[transition-state theory with Eckart tunneling on r2SCAN-D4//ωB97X-D3(BJ)] PtCl₂(CO)₂ + SiH₂Cl₂ → PtH(SiHCl₂)Cl₂(CO)₂ (gas phase, oxidative addition) (remark: the same calculation in ωB97M-V missed its lab check on rates; may be far slower at low pressure): log10(k∞/cm³ molecule⁻¹ s⁻¹) at 100 °C = -29.3, log10(k∞/cm³ molecule⁻¹ s⁻¹) at 200 °C = -26.2, log10(k∞/cm³ molecule⁻¹ s⁻¹) at 300 °C = -24.2, log10(k∞/cm³ molecule⁻¹ s⁻¹) at 400 °C = -22.7
[transition-state theory with Eckart tunneling on PBE0-D3(BJ)//ωB97X-D3(BJ)] gas-phase reaction MoH2Cp2 + Si(NH2)3 → MoHCp2 + SiH(NH2)3, second reactant: a molecular model of a K centre, which is a threefold Si with an unpaired electron; surface modeled: silicon nitride (remark: not checked against measurements; overstated, as the saddle lies below the reactants): log10(k∞/cm³ molecule⁻¹ s⁻¹) at 100 °C = -9.8, log10(k∞/cm³ molecule⁻¹ s⁻¹) at 200 °C = -10.8, log10(k∞/cm³ molecule⁻¹ s⁻¹) at 300 °C = -11.5, log10(k∞/cm³ molecule⁻¹ s⁻¹) at 400 °C = -12.1
[transition-state theory with Eckart tunneling on PBE0-D3(BJ)//ωB97X-D3(BJ)] the gas-phase oxidative addition Rh(hfac)(CO)2 + SiH4 → RhH(SiH3)(hfac)(CO)2, hfac: hexafluoroacetylacetonate (remark: the same calculation in ωB97M-V missed its lab check on rates; may be far slower at low pressure): log10(k∞/cm³ molecule⁻¹ s⁻¹) at 100 °C = -19.7, log10(k∞/cm³ molecule⁻¹ s⁻¹) at 200 °C = -18.3, log10(k∞/cm³ molecule⁻¹ s⁻¹) at 300 °C = -17.3, log10(k∞/cm³ molecule⁻¹ s⁻¹) at 400 °C = -16.6
[transition-state theory with Eckart tunneling on PBE0-D3(BJ)//ωB97X-D3(BJ)] Ru(CH₂CHCH₂)₂ + H₂ → RuH₂(CH₂CHCH₂)₂ (gas phase, oxidative addition) (remark: the same calculation in ωB97M-V missed its lab check on rates; in ωB97M-V at 300 °C it's limited by collisions, so only an upper bound; overstated, as the saddle lies below the reactants; may be far slower at low pressure): log10(k∞/cm³ molecule⁻¹ s⁻¹) at 100 °C = -8.8, log10(k∞/cm³ molecule⁻¹ s⁻¹) at 200 °C = -8.8, log10(k∞/cm³ molecule⁻¹ s⁻¹) at 300 °C = -8.7, log10(k∞/cm³ molecule⁻¹ s⁻¹) at 400 °C = -8.7
[transition-state theory with Eckart tunneling on r2SCAN-D4//ωB97X-D3(BJ)] gas-phase ligand-exchange reaction TaBr₅ + SiCl₄ → TaBr₄Cl + SiBrCl₃ (remark: not checked against measurements): log10(k∞/cm³ molecule⁻¹ s⁻¹) at 100 °C = -29.1, log10(k∞/cm³ molecule⁻¹ s⁻¹) at 200 °C = -26.2, log10(k∞/cm³ molecule⁻¹ s⁻¹) at 300 °C = -24.2, log10(k∞/cm³ molecule⁻¹ s⁻¹) at 400 °C = -22.9
[transition-state theory with Eckart tunneling on PW6B95-D3(BJ)//ωB97X-D3(BJ)] gas-phase reaction NbBr₅ + HI → NbBr₄I + HBr (remark: the same calculation in ωB97M-V missed its lab check on rates): log10(k∞/cm³ molecule⁻¹ s⁻¹) at 100 °C = -15.7, log10(k∞/cm³ molecule⁻¹ s⁻¹) at 200 °C = -15.2, log10(k∞/cm³ molecule⁻¹ s⁻¹) at 300 °C = -14.9, log10(k∞/cm³ molecule⁻¹ s⁻¹) at 400 °C = -14.6
[transition-state theory with Eckart tunneling on PW6B95-D3(BJ)//ωB97X-D3(BJ)] gas-phase ligand exchange Mo(CH2CHCH2)Cp(CO)2 + AlCl3 → MoCpCl(CO)2 + Al(CH2CHCH2)Cl2 (remark: not checked against measurements; in ωB97M-V at 300 °C it's limited by the products' separation, so only an upper bound): log10(k∞/cm³ molecule⁻¹ s⁻¹) at 100 °C = -28.5, log10(k∞/cm³ molecule⁻¹ s⁻¹) at 200 °C = -24.0, log10(k∞/cm³ molecule⁻¹ s⁻¹) at 300 °C = -21.1, log10(k∞/cm³ molecule⁻¹ s⁻¹) at 400 °C = -19.0
[transition-state theory with Eckart tunneling on ωB97M-V//ωB97X-D3(BJ)] gas-phase reaction Hf(CH3)2Cp2 + cyclo[NHSiH2NHSiH2] → Hf(cyclo[NSiH2NHSiH2])(CH3)Cp2 + CH4, second reactant: a molecular model of a silazane ring of two Si; surface modeled: silicon nitride (remark: not checked against measurements; a structure keeps a stray imaginary mode): log10(k∞/cm³ molecule⁻¹ s⁻¹) at 100 °C = -23.3, log10(k∞/cm³ molecule⁻¹ s⁻¹) at 200 °C = -22.0, log10(k∞/cm³ molecule⁻¹ s⁻¹) at 300 °C = -21.1, log10(k∞/cm³ molecule⁻¹ s⁻¹) at 400 °C = -20.4
[transition-state theory with Eckart tunneling on PW6B95-D3(BJ)//ωB97X-D3(BJ)] homogeneous gas reaction Ga(CH₃)₃ + Cl → Ga(CH₂)(CH₃)₂ + HCl (abstraction by Cl) (remark: overstated, as the saddle lies below the reactants; the pair may be trapped as a complex): log10(k∞/cm³ molecule⁻¹ s⁻¹) at 100 °C = -9.4, log10(k∞/cm³ molecule⁻¹ s⁻¹) at 200 °C = -9.4, log10(k∞/cm³ molecule⁻¹ s⁻¹) at 300 °C = -9.6, log10(k∞/cm³ molecule⁻¹ s⁻¹) at 400 °C = -9.7
[transition-state theory with Eckart tunneling on PW6B95-D3(BJ)//ωB97X-D3(BJ)] the gas-phase protolysis GeH4 + HI → GeH3I + H2 (remark: the same calculation in ωB97M-V missed its lab check on rates): log10(k∞/cm³ molecule⁻¹ s⁻¹) at 100 °C = -33.7, log10(k∞/cm³ molecule⁻¹ s⁻¹) at 200 °C = -29.1, log10(k∞/cm³ molecule⁻¹ s⁻¹) at 300 °C = -25.9, log10(k∞/cm³ molecule⁻¹ s⁻¹) at 400 °C = -23.7
[transition-state theory with Eckart tunneling on r2SCAN-D4//ωB97X-D3(BJ)] gas-phase reaction Si(CH3)3(OCH3) + Si(O)(OSiH3)3 → Si(CH2)(CH3)2(OCH3) + Si(OH)(OSiH3)3, second reactant: a molecular model of a non-bridging oxygen, which is an Si-O radical; surface modeled: silica (remark: not checked against measurements; overstated, as the saddle lies below the reactants): log10(k∞/cm³ molecule⁻¹ s⁻¹) at 100 °C = -12.5, log10(k∞/cm³ molecule⁻¹ s⁻¹) at 200 °C = -13.6, log10(k∞/cm³ molecule⁻¹ s⁻¹) at 300 °C = -14.2, log10(k∞/cm³ molecule⁻¹ s⁻¹) at 400 °C = -14.7
[transition-state theory with Eckart tunneling on r2SCAN-D4//ωB97X-D3(BJ)] gas-phase reaction HfCl4 + SiH3OH → Hf(OSiH3)Cl3 + HCl, second reactant: a molecular model of a lone silanol, in its smallest model; surface modeled: silica (remark: not checked against measurements): log10(k∞/cm³ molecule⁻¹ s⁻¹) at 100 °C = -12.8, log10(k∞/cm³ molecule⁻¹ s⁻¹) at 200 °C = -13.1, log10(k∞/cm³ molecule⁻¹ s⁻¹) at 300 °C = -13.3, log10(k∞/cm³ molecule⁻¹ s⁻¹) at 400 °C = -13.4